Calculated properties

* Sr4RhAg3 (R-3m): GGA-PBEsol density of electronic states g(E) within roughly 0.2 eV on either side of the Fermi level 0.534 states/eV per atom, Hill shear modulus 17.11 GPa, Hill-averaged Young's modulus 44.65 GPa, stiffness matrix element C11 60.25 GPa, stiffness matrix element C12 28.42 GPa, stiffness matrix element C13 24.82 GPa
* Ba2MnSeO6 (P4/mmm): GGA-PBEsol (remark: not the ground state) density of electronic states g(E) within roughly 0.2 eV on either side of the Fermi level 0.115 states/eV per atom, spin polarization P close to the Fermi level 59.63 %, largest local magnetic moment (spin contribution) 2.741 μB